B-substituted siliceous ferrierite containing 0 Ge and charge-balanced by Cu / r2SCAN-D4 / N₂ binding strength 82.2 kJ mol⁻¹ / CO₂ binding strength 46.9 kJ mol⁻¹ / calculated density 1.99 g/cm³ / maximum free sphere diameter Df 3.3 Å